DFT results

4H-silicon carbide, Si self-interstitial, 4H polytype, charge +4, C3v symmetry, atom: the defect's Si, with 4 C and 6 Si as neighbours
functional: HSE06 at r²SCAN's lattice
highest local vibrational mode (LVM) frequency with only this atom allowed to move: 566 cm^-1

alpha-quartz SiO2 [P3221], F on O's site next to P on Si's site, charge 0, C1 symmetry, atom: the defect's P, with 3 O as neighbours
functional: r2SCAN
highest local vibrational mode (LVM) frequency with only this atom allowed to move: 573 cm^-1
ν̃_E (intermediate-stiffness axis, all other atoms fixed): 538 cm^-1
Einstein wavenumber along the softest principal axis (all other atoms fixed): 526 cm^-1